* L21 TiFe2Al: DFT (r2SCAN) net magnetic moment μ 0.24 μB/atom; vs measured: TiFe2Al (phase not stated): saturation moment per atom 0.0275 μB (4.2 K)
* Co1 Mn2 Pd1 in R-3m: DFT-PBEsol net magnetic moment μ 1.94 μB/atom
* Co3 Pt1 in I4/mmm: hybrid DFT (HSE06) net magnetic moment μ 1.54 μB/atom
* GdLuO3 in P-3m1, 2 + 2 superlattice: WC net magnetic moment μ 1.40 μB/atom
* Cl1 Cr1 S1, atomically thin sheet, 180°-twisted bilayer, Cl-on-Cr stacking: hybrid DFT (HSE06) net magnetic moment μ 1.00 μB/atom
* Fe1 Ni4 in I4/m: TASK net magnetic moment μ 1.17 μB/atom; vs measured: Ni0.8Fe0.2 (alloy, Fm-3m): saturation moment per atom 1 μB
* Co2 Cr1 In1 in Fm-3m: DFT-PBEsol net magnetic moment μ 0.78 μB/atom; vs measured: saturation moment per atom 0.295 μB (at 4.2 or 5 K)
* Co4Ni4N in Pmm2, 2 + 2 superlattice: hybrid DFT (HSE06) net magnetic moment μ 1.13 μB/atom
* Ga1 Sc1 Ti1 in P4/nmm: DFT (r2SCAN) net magnetic moment μ 0.29 μB/atom
* Al4 Co1 Ni1 Pt2 in Pmmm: DFT (r2SCAN) net magnetic moment μ 0.15 μB/atom
* Co3 Ni1 in P4/mmm: HSE12 net magnetic moment μ 1.60 μB/atom
* Eu1 K1 O2 in R-3m: hybrid DFT (HSE06) net magnetic moment μ 1.50 μB/atom
* Nd2InTl in P4/mmm: DFT (r2SCAN) net magnetic moment μ 1.87 μB/atom
* As1 Sb1 Se2 U2 in P2_1/m, 2/2 superlattice: hybrid DFT (HSE06) net magnetic moment μ 0.91 μB/atom
* Cr2 Se2 Te2 Ti1 in Cm, 1/1 superlattice: DFT (r2SCAN) net magnetic moment μ 1.14 μB/atom
* As1 Dy2 O8 V1 in I-4m2, 1/1 superlattice: HSEsol net magnetic moment μ 0.83 μB/atom